Simulation summary

The band of the torsion of OH bonded to Si (mixed with the skeletal bend at B bonded to three O; one mode per cell) at the reacting site after the step B-O-H* + Hf(NMe2)4 → B-O-Hf(NMe2)3* + HNMe2 (earlier: BCl3 binds at O-H and loses Cl as HCl, then H2O replaces the grafted group's Cl with OH, releasing HCl (twice)) on α-cristobalite SiO$_{2}$(101) surface with 4.9 single silanol groups per nm² (cell area 1.6 nm²) was studied in r2SCAN+rVV10 (remark: not checked against measurements; the product may have lower forms; less sure, as it couples to atoms that were held), where its infrared intensity (per cell, field normal to the surface) equals 16 km/mol. AlH$_{2}$_ads + CuCl_ads → AlH$_{2}$Cl_ads + Cu_ads on mixed Al/Cu-terminated θ-CuAl$_{2}$(101) was studied in rev-vdW-DF2 (remark: this method missed its lab check), where its activation barrier from the separately adsorbed reactants equals 0.23 eV. An ordered monolayer of the phosphonic acid C11H25O3P (R-PO(OH)2 → RPO3H* + ½ H2, R = undecyl) on clean Al(111) was studied in r2SCAN+rVV10 on rev-vdW-DF2 geometries (remark: not checked against measurements; a thicker slab binds a little more weakly; a small difference, which magnifies errors), where its reaction energy per added molecule (on going from 3.63 to 4.15 per nm², negative if favourable) equals -3.4 eV and its reaction energy per added molecule (on going from 4.15 to 4.84 per nm², negative if favourable) equals -3.4 eV. F-43m SiGe containing 7.3×10²⁰ cm⁻³ of S_Si defects (3.12% of Si sites) (chemically ordered alloy, ordered neutral dopants, lattice constants fixed at pristine r2SCAN values, dopant site symmetry -43m, SOC neglected) was studied in LAK on r2SCAN geometries (remark: not checked against measurements; another form is close in energy, and other methods may prefer it; its carriers are neither clearly free nor bound), where its energy of the conduction valley at L relative to the band edge (undoped host) equals 0.451 eV. CO$_{2}$ adsorbed on the Si-terminated Mo$_{3}$Si(110) surface pre-covered by 17.0 O nm⁻² (surface cell area 1.35 nm²) was studied in rev-vdW-DF2 (remark: the surface itself rearranges; the layer rearranges into a lower form than its reference; an adsorbed state may be short-lived; the layer has a lower arrangement that the search missed; the search may have missed a lower arrangement of the layer; may include a further rebuilding of the surface), where its net Bader charge on the adsorbate equals -0.01 e, its work function change on adsorption equals -0.06 eV and its highest harmonic wavenumber of the adsorbate equals 2338 cm-1. Within r2SCAN meta-GGA, an O atom (bonded to 3 In; 3.77 Å from the defect) at an O vacancy (charge 0; the missing O was bonded to 3 In and 1 Ga; nearest metals In at 1.7 Å, In at 2.0 Å, Ga at 2.4 Å, In at 2.7 Å and In at 3.6 Å) in amorphous InGaO_x (In/Ga = 3/1) (remark: such values missed their lab check; a learned potential made the glass) is found to have a quadrupole coupling C_Q of ¹⁷O of 4.66 MHz and a field-gradient asymmetry η of 0.61. BH$_{2}$ adsorbed on Ir(111) precovered with 1.9 hfac per nm² (1.61 nm² cell, hfac: hexafluoroacetylacetonate) was studied in optB88-vdW//rev-vdW-DF2 (remark: the same calculation in rev-vdW-DF2 missed its lab check on clean surfaces), where its formation energy (against BH3(g) and H2(g)) equals -1.96 eV. a single Ga impurity atom in densified SiO$_{2}$ glass (in the 0 charge state, mean over the most stable site of each cell) was studied in PBEsol on r2SCAN geometries (remark: not checked against measurements; the glass is a bond-switching model), where its solution energy (against bulk Ga) equals 2.60 eV and its solution energy (against a free Ga atom) equals -0.46 eV. Within r2SCAN+rVV10//rev-vdW-DF2, the elementary step Si$_{3}$H$_{8}$* → SiH$_{3}$SiHSiH$_{3}$* + H* on the Si-precovered (15.8 per nm²) Si-terminated PtSi(011) surface, axes b < a < c (surface cell area 1.58 nm²) (remark: the same calculation in rev-vdW-DF2 missed its lab check on clean surfaces' barriers; the surface itself rearranges; the search may have missed a lower arrangement of the layer) is found to have an activation barrier from the adsorbed reactant of 0.60 eV, an energy of the transition state relative to the gas-phase reactant of 0.07 eV and an energy of the transition state less that on the clean surface, both relative to the gas of 0.49 eV. the reaction 2 Ni(EtCp)2(g) + 9/2 [AlH(CH3)2]2(g) → Ni2Al3(s) + 6 Al(CH3)3(g) + 4 cyclo[C(CHCH3)CHCHCHCH](g) + 13/2 H2(g) was studied in optB88-vdW//rev-vdW-DF2 (remark: this method missed its lab check, putting depositions too far uphill), where its electronic reaction energy equals 3.02 eV, its reaction free energy with each gas at 1 bar (200 °C) equals -4.64 eV, its reaction free energy with each gas at 1 bar (300 °C) equals -6.03 eV and its reaction free energy with each gas at 1 bar (400 °C) equals -7.43 eV. An Al atom (bonded to C and 2 Cl, and to O of the surface) of intact adsorbed AlMeCl2 on O-precovered Ru(0001) (0.25 ML, hcp sites, 2×2) (areal coverage of 0.99 per square nanometer) was studied in RPBE ΔSCF on r2SCAN+rVV10 geometries (remark: not checked against measurements), where its core-level Al 2p3/2 binding-energy shift (relative to Al bonded to C and 2 Cl in gaseous AlMeCl2, after adding the adsorbate-free surface's work function) equals -2.19 eV. An O atom (bonded to 5 In; to 3 In without the defect; 3.09 Å from the defect) at interstitial H (charge -1; as a hydroxyl; nearest metals In at 2.4 Å, In at 2.5 Å, In at 2.7 Å, In at 2.9 Å and In at 2.9 Å) in amorphous In2O3 was studied in r2SCAN meta-GGA (remark: not checked against measurements; a learned potential made the glass; it may ionize in a larger cell; metals trap two of the electrons, and in HSE06 such forms are almost never as stable as charge +1; includes a lasting rearrangement of the glass; without the cell's charged background, about 0.2 eV higher per unit of positive charge; with the core hole its sign may differ), where its initial-state O 1s binding-energy shift (relative to its element's mean in the defect-free film) equals -0.14 eV and its initial-state O 1s binding-energy shift (relative to the same atom without the defect) equals -0.23 eV. the reaction Ni(CH2CHCH2)(Cp)* → Ni(cyclo[CCHCHCHCH])(CH2CHCH2)* + H* on Al/Ni-terminated NiAl(110) precovered with 22.4 Ni per nm² (surface cell area 0.94 nm²) was studied in RPBE//rev-vdW-DF2 (remark: the surface itself rearranges; may include the slab's own magnetism; the program warned about an electronic state; an adsorbate's ring lies on the surface, and has nearly left its metal; an adsorbed state may be short-lived; the barrier may be too high, as the path starts above the reactants' lowest state; only an estimate, as no saddle converged), where its activation barrier from the adsorbed reactant equals 1.43 eV. Within r2SCAN-D4//ωB97X-D3(BJ), the gas-phase dissociation MgCpPh → MgCp + Ph (remark: not checked against measurements) is found to have a bond dissociation energy at 0 K of 2.85 eV. Within r2SCAN-D4/SMD//B3LYP-D4, the Si-O hydrolysis step in acidic wet etching of SiO$_{2}$ (modeled by the Si(OSiH$_{3}$)(OH)$_{2}$-OSiH$_{3}$ cluster) with aqueous H$_{3}$O⁺ (with 1 more explicit water and 1 M etchant, adduct-forming associative path) (remark: this method missed its lab check; with so few waters the separated reactants lie too high, so the etchant seems too reactive) is found to have a Gibbs energy of the reactant complex relative to the separated reactants (25 °C) of 23.8 kJ/mol, a Gibbs energy of the intermediate relative to the separated reactants (adduct, 25 °C) of 81.1 kJ/mol, a Gibbs energy of the second transition state relative to the separated reactants (Si-O breaks and H transfer, 25 °C) of 83.3 kJ/mol and a Gibbs energy of the product complex relative to the separated reactants (25 °C) of 50.7 kJ/mol. Within PBEsol on r2SCAN geometries, interstitial Ru in amorphous MoN (starting positions at the largest voids, after relaxation, mean over sites) (remark: not checked against measurements; a learned potential made the glass) is found to have a solution energy (against bulk Ru) of 0.83 eV.